At the RPBE-D3//r2SCAN+rVV10 level, trimethylsiloxy-functionalized α-cristobalite SiO2(101) (2.4 OSiMe3 and 2.4 OH per nm²) with adsorbed SiF4 (undissociated, 0.61 molecules/nm²) (remark: not checked against measurements; one of several forms of this termination; at best metastable, as a reacted form is lower in r2SCAN+rVV10) shows an E_ads (negative for stable adsorption) of -0.23 eV.